* molybdenum disulfide, ultrathin sheet, two stacked monolayers, same orientation, sulfur over hollow sites: r2SCAN+rVV10 (remark: doubtful) EA 4.24 eV
* SnBiSbTe<sub>4</sub>, ultrathin sheet, parallel bilayer, Te-on-Te stacking: PW91 EA 4.10 eV
* InGaTe<sub>2</sub>, ultrathin sheet, two stacked monolayers, same orientation, tellurium over hollow sites: PBE+D3(BJ) (remark: doubtful) EA 3.96 eV
* InGaS<sub>2</sub>, ultrathin sheet, bilayer, one layer rotated by 180°, S directly above In: r2SCAN (remark: doubtful) EA 4.75 eV
* CdBr2, sheet, two layers, turned 180°, Br over Br: r2SCAN+D3(BJ) EA 3.77 eV
* InGaSSe, ultrathin sheet, parallel-stacked bilayer, Se on top of S: RPBE+D3 (remark: doubtful) EA 5.01 eV
* MoSeTe, sheet: LDA (remark: doubtful) EA 3.66 eV
* BiSbSe<sub>3</sub>, ultrathin sheet, parallel-stacked bilayer with Se directly above non-interfacial Se: PBEsol+D3 (remark: doubtful) EA 5.14 eV